We ran PBEsol on HSE06 geometries on an In dangling bond (backed by two P and one O) (charge +1; 0.6 Å into the InP from the interface; nearest its centre are In at 0.0 Å, O at 2.1 Å and O at 2.3 Å) in a stack of In-terminated InP(001)/Al2O3 heterostructure (remark: atoms' shifts narrowly missed their lab check; one small model of the interface; the defect has rebonded away from its first site) and found that its defect-induced chemical shift of the indium 3d binding energy (initial state, one atom, higher-valued of 2 environments at 4.1 Å from the defect centre) is 0.45 eV, its initial-state shift in the 1s binding energy of one oxygen atom caused by the defect centered 4.2 Å away is 0.36 eV, its initial-state shift in the 1s binding energy of one oxygen atom caused by the defect centered 4.4 Å away is 0.22 eV and its mean initial-state In 3d core-electron binding energy shift (ΔCEBE) induced by the defect on 2 atoms lying 4.4 Å from its centre is 0.26 eV. When a surface O atom (bonded to H, and to O of the adsorbate; accepting an H bond from O, donating an H bond to O; 0.5 Å above the adsorbate-free surface's top heavy atom) beside reacted atomic O (turned into HO2 (with OH from the slab, on Si)) on α-quartz SiO2(10-10) bearing 7.6 vicinal Si-OH per nm² (adsorption density 0.76 nm⁻²) is calculated with r2SCAN ΔSCF on r2SCAN+rVV10 geometries (remark: its lab check passed, but had no case like this; other products may be lower; less sure, as electrons probably drifted into a level that the hole pulls down), the binding energy Eb of the oxygen 1s level with respect to the vacuum level of the surface without adsorbates (calibrated to one measured line) is 539.79 eV, the binding energy offset of the oxygen 1s photoemission peak from the substrate's own peak is 1.68 eV and the core-hole screening contribution to the O 1s BE shift relative to the substrate signal is 0.09 eV. When an O vacancy with added F near the interface of amorphous HfO2 on amorphous InGaZnO4 (2.0 Å into the amorphous InGaZnO4 from interface 2) is calculated with r2SCAN (remark: one site in one model; shallow levels aren't counted), the stable charge state q for any EF in the a-InGaZnO4 gap is 1 e. We ran transition-state theory on r2SCAN+rVV10 on the reaction W-O + NH3 → W-NH2 + H-O of one molecule with one W-O bond in amorphous WO3 network (for one 1.69 Å W–O bond taken as typical, the attacked W having 6 O neighbours and the leaving O having 1 W neighbours) (remark: not checked against measurements; a learned potential made the glass; other bonds change too; its cells are open ones, with large voids; may be several orders of magnitude too high; the search is unsure in glasses with a metal; the attacked bond doesn't fully break; no tunnelling or back reaction) and found that its log10 of the number of reactions per bond per second at 25 °C when equilibrated with the gas at 1 bar is -22.3. We ran RPBE on Mo migration along the hcp Ru (11-21)[1-100] symmetric tilt GB (remark: the same calculation in r2SCAN missed its lab check) and found that its Ea along [1-100], with any defect formation energy included is 3.04 eV, its Ea along [11-2-6], with any defect formation energy included is 3.04 eV, its activation energy difference relative to bulk diffusion, along the easiest direction is -1.86 eV and its Qgb,min − Q_bulk + E_seg is -2.01 eV. We ran RPBE on rescaled r2SCAN geometries on chlorine trapped by the boron vacancy in ZrB2 (P6/mmm, hexagonal) (Cl coordinated by 3 B and 6 Zr, vacancy formation energy included, Cl referenced to Cl2 gas and removed B to elemental B) (remark: not checked against measurements) and found that its solution energy E_sol excluding zero-point energy is 7.99 eV and its solution energy including r2SCAN zero-point energy is 8.02 eV. We ran r2SCAN+rVV10 on the etch step (*N)2(*NH)SiBr + H2O(g) → (*N)2(*NH)Si(OH) + HBr(g) (H2O replacing Br) on β-Si3N4(0001) with 6.0 NH2 and 6.0 NH per nm² (1.50 nm² cell) (remark: the saddle may be that of another motion) and found that its ZPE(TS) − ZPE(adsorbed reactant) is -0.06 eV and its zero-point energy correction to the TS energy with respect to the isolated reactants is 0.04 eV. When Pd at the coincidence interface of Mo(110) with TiN(001) (one solute atom per 0.84 nm², matched at 12:10 surface cells, rotated by 26.2°, TiN strained by -1.9% and -4.1%) is calculated with r2SCAN (remark: not checked against measurements; an idealized interface, with no sites tried inside the TiN), the lowest segregation energy, referenced to a substitutional site in bulk Mo (negative values favour segregation) is -1.26 eV. When Pd on Si's site in Si2CN4 (Aea2) is calculated with DD-RSH-CAM (remark: less sure for a partly filled d or f shell; the carriers may be the host's own; a charge may not be stable), the double donor level (2+/+) above Ev is 0.84 eV, the double donor level (2+/+) below Ec is 6.62 eV, the triple acceptor level (2-/3-) above Ev is 5.66 eV and the triple acceptor level (2-/3-) below Ec is 1.80 eV. We ran r2SCAN+rVV10//rev-vdW-DF2 on HCOOH* → CHOH* + O* on Mo(321) precovered with 3.0 (CH3)3CN/nm² (surface cell area 1.67 nm²) (remark: the same calculation in rev-vdW-DF2 missed its lab check on clean surfaces' barriers; the layer rearranges into a lower form than its reference; the layer has a lower arrangement that the search missed; counts from the reactant's rearranged layer; the search may have missed a lower arrangement of the layer) and found that its energy barrier for the surface reaction from the adsorbed initial state is 0.33 eV and its reverse barrier referenced to the products adsorbed separately is 1.56 eV. We ran RPBE on r2SCAN geometries on molybdenum impurity atoms dissolved in HfB2 (P6/mmm, hexagonal) (chemical-potential range limited by precipitation of the pure elements or by vacancies forming spontaneously, without other compounds as competing phases) (remark: the same calculation in r2SCAN missed its lab check; may not be converged with the cell's size; this route is in doubt) and found that its activation energy for Hf-vacancy-mediated diffusion at equilibrium under Hf-rich conditions, referenced to the most stable site is 10.17 eV and its B-rich equilibrium activation enthalpy of diffusion via V_Hf, with its most stable site as the zero of energy is 7.23 eV. We ran HSE06 on r2SCAN geometries on an O atom (bonded to 2 In and 2 Zn; to 3 In and 1 Zn without the defect; 2.08 Å from the defect) at an O vacancy (charge +2; the missing O was bonded to 2 In and 1 Zn; nearest metals Zn at 1.5 Å, In at 2.1 Å, Zn at 2.7 Å, In at 2.9 Å and Zn at 3.1 Å) in non-crystalline In-Zn oxide of metal composition In:Zn = 2:1 (remark: such values missed their lab check; a learned potential made the glass) and found that its electric quadrupole coupling constant C_Q of the O-17 nucleus is 3.91 MHz. We ran ωB97M-V/SMD//B3LYP-D4 on Si–N bond rupture upon NH3 attack on the silicon nitride model compound Si(OH)3-NH2 in aqueous media (associative pathway, 3 additional explicit waters, etchant concentration 1 mol/L) (remark: this method missed its lab check; ωB97M-V's Si-N barriers are far below those from measured etch rates) and found that its Gibbs free energy barrier at 25 °C (largest rise from the reactants or any preceding minimum) is 50.8 kJ mol⁻¹, its log10(k_Eyring/s⁻¹) per bond at 25 °C with 1 mol/L etchant is 3.9 and its dilute-limit log k at 25 °C (k = second-order Eyring rate constant per bond in M⁻¹ s⁻¹) is 3.9. When the reaction HfCp2(NH)* → HfCp2* + NH* on Hf/N-terminated HfN(100) is calculated with harmonic transition-state theory on optB88-vdW//rev-vdW-DF2 (remark: the same calculation in rev-vdW-DF2 missed its lab check on barriers; an adsorbate's ring lies on the surface, and has nearly left its metal; the barrier may be far too high, as the path may not begin at the reactant's lowest pose), the log10 of the forward rate constant in s⁻¹ at 200 °C is -10.5, the log10 of the forward rate constant in s⁻¹ at 300 °C is -6.5 and the log10 of the forward rate constant in s⁻¹ at 400 °C is -3.6. When an Au-on-In substitution (AuIn) in ZB InP (charge state +1, total spin 3/2, approximate point group Td (-43m)) is calculated with r2SCAN on HSE06 geometries (remark: the ground state is unsure), the N↑ − N↓ summed over all Au atoms is 0.44 electrons, the N↑ − N↓ summed over all In atoms is 0.21 electrons and the N↑ − N↓ summed over all P atoms is 2.35 electrons. When the reaction Y(TMEDA)* + 3 F* → Y vacancy + YF3(TMEDA)(g) (TMEDA = tetramethylethylenediamine) at a top Y atom (originally bonded to 3 O and 3 F) on bixbyite-structure Y2O3(111) fluorinated to 3.1 F per nm² (1.94 nm² surface cell) is calculated with rev-vdW-DF2//r2SCAN+rVV10 (remark: not checked against measurements), the energy required for desorption of the etch product is 6.59 eV.